DFT results

* reactant complex (RC) of the oxidative addition Ru(CO)$_3$(g) + CH$_3$OH(g) → RuH(CH$_3$O)(CO)$_3$(g), singlet: ωB97M-V//ωB97X-D3(BJ) (remark: not checked against measurements) ΔH_298 with respect to the isolated reactants -105.0 kJ mol⁻¹
* intermediate in the gas-phase oxidative addition of SiH$_2$Cl$_2$ to Ru(CH$_2$CHCHCH$_2$)(CO)$_2$ to give RuH(CH$_2$CHCHCH$_2$)(SiHCl$_2$)(CO)$_2$, singlet, with both the old and the new bonds: PW6B95-D3(BJ)//ωB97X-D3(BJ) (remark: not checked against measurements) ΔH_298 with respect to the isolated reactants -126.0 kJ mol⁻¹
* intermediate of the gas-phase abstraction MoO2I2 + H → MoO2I + HI, doublet, with both the old and the new bonds: r2SCAN-D4//ωB97X-D3(BJ) (remark: not checked against measurements) ΔH_298 with respect to the isolated reactants -52.6 kJ mol⁻¹
* post-reactive complex for PtCl2(CO)2 + BH3 → PtHCl(CO)2 + BH2Cl (ligand exchange, gas phase), calculated as a singlet: PBE0-D3(BJ)//ωB97X-D3(BJ) (remark: not checked against measurements) ΔH_298 with respect to the isolated reactants -113.6 kJ mol⁻¹
* ligand-transfer intermediate in the gas-phase reaction TiBr$_4$ + Al(C$_2$H$_5$)$_3$ → Ti(C$_2$H$_5$)Br$_3$ + Al(C$_2$H$_5$)$_2$Br, singlet, with both the old and the new bonds: r2SCAN-D4//ωB97X-D3(BJ) (remark: not checked against measurements) ΔH_298 with respect to the isolated reactants -39.2 kJ mol⁻¹
* reactant complex of the gas-phase ligand exchange Pt(acac)2 + AlH3 → PtH(acac) + AlH2(acac), singlet; acac: acetylacetonate: ωB97M-V//ωB97X-D3(BJ) (remark: not checked against measurements) ΔH_298 with respect to the isolated reactants -80.9 kJ mol⁻¹
* intermediate of the gas-phase ligand exchange Pt(CH3)2(cod) + Si2H6 → PtH(CH3)(cod) + CH3SiH2SiH3, singlet, whose only reacting bonds are the old Pt-C and the new Pt-H; cod: 1,5-cyclooctadiene: PBE0-D3(BJ)//ωB97X-D3(BJ) (remark: not checked against measurements) ΔH_298 with respect to the isolated reactants -0.6 kJ mol⁻¹
* reactant complex of the gas-phase reaction HfCp2Cl2 + cyclo[OSiH2OSiH2OSiH2] → Hf(OSiH2OSiH2OSiH2Cl)Cp2Cl, singlet; second reactant: a molecular model of a siloxane ring of three Si; surface modeled: silica: r2SCAN-D4//ωB97X-D3(BJ) (remark: not checked against measurements) ΔH_298 with respect to the isolated reactants -21.4 kJ mol⁻¹
* the reactant complex of the gas-phase ligand exchange GaF3 + Zn(C2H5)2 → Ga(C2H5)F2 + Zn(C2H5)F, singlet: PW6B95-D3(BJ)//ωB97X-D3(BJ) (remark: not checked against measurements) ΔH_298 with respect to the isolated reactants -50.8 kJ mol⁻¹
* the product complex of the gas-phase oxygen transfer CrO2Cl2 + CO → CrOCl2 + CO2, singlet: r2SCAN-D4//ωB97X-D3(BJ) (remark: not checked against measurements; spin-contaminated) ΔH_298 with respect to the isolated reactants -120.6 kJ mol⁻¹
* intermediate of the gas-phase ligand exchange Mo(CH2CHCH2)Cp(CO)2 + AlCl3 → Mo(CH2CHCH2)Cl(CO)2 + AlCpCl2, singlet, with both the old and the new bonds: PBE0-D3(BJ)//ωB97X-D3(BJ) (remark: not checked against measurements) ΔH_298 with respect to the isolated reactants -5.2 kJ mol⁻¹
* reactant complex (RC) of H$_2$O + Si(O)(OSiH$_3$)$_2$ → Si(OH)$_2$(OSiH$_3$)$_2$ (gas phase), singlet; second reactant: a molecular model of a silanone, which is an Si=O; surface modeled: silica: ωB97M-V//ωB97X-D3(BJ) (remark: not checked against measurements) ΔH_298 with respect to the isolated reactants -89.1 kJ mol⁻¹
* the reactant complex of the gas-phase reaction Al(CH3CH(CH3)O)(CH3)2 + Si(OH)3(Si(OH)3) → Al(Si(OH)3)(CH3)2 + Si(OH)3(OCH(CH3)2), singlet; second reactant: a molecular model of an oxygen vacancy, which is an Si-Si bond; surface modeled: silica: ωB97M-V//ωB97X-D3(BJ) (remark: not checked against measurements) ΔH_298 with respect to the isolated reactants -118.9 kJ mol⁻¹
* reactant complex of the gas-phase reaction Si(CH3)3(NHSi(CH3)3) + Si(OH)2(OSiH3)2 → Si(CH3)3(OSi(OH)(OSiH3)2) + Si(CH3)3(NH2), singlet; second reactant: a molecular model of a geminal silanol; surface modeled: silica: r2SCAN-D4//ωB97X-D3(BJ) (remark: not checked against measurements) ΔH_298 with respect to the isolated reactants -43.6 kJ mol⁻¹
* reactant complex of the gas-phase oxidative addition Ru(PhEt) + HCl → RuH(PhEt)Cl, triplet; PhEt: ethylbenzene: ωB97M-V//ωB97X-D3(BJ) (ωB97X-V for some structures) (remark: not checked against measurements) ΔH_298 with respect to the isolated reactants -43.3 kJ mol⁻¹
* ligand-transfer intermediate in the gas-phase reaction TiF$_4$ + Al(CH$_3$)$_2$Cl → TiClF$_3$ + Al(CH$_3$)$_2$F, singlet, with both the old and the new bonds: PBE0-D3(BJ)//ωB97X-D3(BJ) (remark: not checked against measurements) ΔH_298 with respect to the isolated reactants -82.4 kJ mol⁻¹
* the product complex of the gas-phase abstraction NbF5 + H → NbF4 + HF, doublet: ωB97M-V//ωB97X-D3(BJ) (remark: not checked against measurements) ΔH_298 with respect to the isolated reactants -91.9 kJ mol⁻¹
* WF$_5$···H pre-reaction complex for gas-phase abstraction leading to WF$_4$ + HF, singlet: r2SCAN-D4//ωB97X-D3(BJ) (remark: not checked against measurements; strong spin-orbit coupling is left out) ΔH_298 with respect to the isolated reactants -225.5 kJ mol⁻¹
* precursor complex for gas-phase conversion of MoO$_2$Br$_2$ and Si(NH$_2$)$_3$ into MoO$_2$Br and SiBr(NH$_2$)$_3$, doublet; second reactant: a molecular model of a K centre, which is a threefold Si with an unpaired electron; surface modeled: silicon nitride: PBE0-D3(BJ)//ωB97X-D3(BJ) (remark: not checked against measurements) ΔH_298 with respect to the isolated reactants -92.4 kJ mol⁻¹
* reactant complex (RC) of the oxidative addition Pt(CH$_3$)$_2$(g) + HCl(g) → PtH(CH$_3$)$_2$Cl(g), singlet: PBE0-D3(BJ)//ωB97X-D3(BJ) (remark: not checked against measurements) ΔH_298 with respect to the isolated reactants -33.3 kJ mol⁻¹
* reactant complex of the gas-phase reaction HfCpCl3 + Si(NH2)4 → Hf(NHSi(NH2)3)CpCl2 + HCl, singlet; second reactant: a molecular model of an amino group; surface modeled: silicon nitride: ωB97M-V//ωB97X-D3(BJ) (remark: not checked against measurements) ΔH_298 with respect to the isolated reactants -130.7 kJ mol⁻¹
* intermediate of the gas-phase ligand exchange NbCl5 + Al(N(CH3)2)3 → Nb(N(CH3)2)Cl4 + Al(N(CH3)2)2Cl, singlet, with both the old and the new bonds: PBE0-D3(BJ)//ωB97X-D3(BJ) (remark: not checked against measurements) ΔH_298 with respect to the isolated reactants -140.8 kJ mol⁻¹
* reactant complex of the gas-phase ligand exchange Nb(N(CH3)2)5 + AlH3 → NbH(N(CH3)2)4 + AlH2(N(CH3)2), singlet: ωB97M-V//ωB97X-D3(BJ) (remark: not checked against measurements) ΔH_298 with respect to the isolated reactants -115.7 kJ mol⁻¹
* reactant complex of the gas-phase abstraction Ru(PhEt)(chd) + H → Ru(cyclo[C(CH2CH2)CHCHCHCHCH])(chd) + H2, doublet; PhEt: ethylbenzene, chd: 1,3-cyclohexadiene: PBE0-D3(BJ)//ωB97X-D3(BJ) (remark: not checked against measurements) ΔH_298 with respect to the isolated reactants 0.7 kJ mol⁻¹
* reactant complex (RC) for the ligand-exchange reaction Ta(CH$_3$)$_3$Cl$_2$ + Si$_2$H$_6$ → TaH(CH$_3$)$_2$Cl$_2$ + CH$_3$SiH$_2$SiH$_3$ in the gas phase, singlet: ωB97M-V//ωB97X-D3(BJ) (remark: not checked against measurements) ΔH_298 with respect to the isolated reactants -9.2 kJ mol⁻¹
* reactant complex of the gas-phase protolysis MoOCl4 + HN(CH3)2 → MoO(N(CH3)2)Cl3 + HCl, singlet: ωB97M-V//ωB97X-D3(BJ) (remark: not checked against measurements) ΔH_298 with respect to the isolated reactants -97.9 kJ mol⁻¹
* the reactant complex of the gas-phase reaction HfCpCl3 + SiH3OH → Hf(OSiH3)CpCl2 + HCl, singlet; second reactant: a molecular model of a lone silanol, in its smallest model; surface modeled: silica: ωB97M-V//ωB97X-D3(BJ) (remark: not checked against measurements) ΔH_298 with respect to the isolated reactants -48.1 kJ mol⁻¹
* reactant complex of the gas-phase ligand exchange Pt(MeCp)(CH3)3 + AlH(CH3)2 → PtH(MeCp)(CH3)2 + Al(CH3)3, singlet: r2SCAN-D4//ωB97X-D3(BJ) (remark: not checked against measurements) ΔH_298 with respect to the isolated reactants -83.5 kJ mol⁻¹
* reactant complex (RC) for the ligand-exchange reaction Ta(CH$_3$)$_3$Cl$_2$ + AlH$_3$ → TaH(CH$_3$)$_2$Cl$_2$ + AlH$_2$(CH$_3$) in the gas phase, singlet: PBE0-D3(BJ)//ωB97X-D3(BJ) (remark: not checked against measurements) ΔH_298 with respect to the isolated reactants -90.3 kJ mol⁻¹
* reactant complex (RC) for the ligand-exchange reaction MoF$_5$ + Al(CH$_3$)$_2$Cl → MoClF$_4$ + Al(CH$_3$)$_2$F in the gas phase, doublet: PW6B95-D3(BJ)//ωB97X-D3(BJ) (ωB97X-V for some structures) (remark: not checked against measurements) ΔH_298 with respect to the isolated reactants -124.2 kJ mol⁻¹
* pre-reaction complex of the gas-phase protolysis MoO$_2$F$_2$ + CH$_3$OH → MoO$_2$(CH$_3$O)F + HF, singlet: PBE0-D3(BJ)//ωB97X-D3(BJ) (remark: not checked against measurements) ΔH_298 with respect to the isolated reactants -55.2 kJ mol⁻¹
* intermediate of the gas-phase ligand exchange Mo(CH2CHCH2)Cp(CO)2 + BH3 → MoHCp(CO)2 + BH2CH2CHCH2, singlet, with both the old and the new bonds: PW6B95-D3(BJ)//ωB97X-D3(BJ) (remark: not checked against measurements) ΔH_298 with respect to the isolated reactants -61.1 kJ mol⁻¹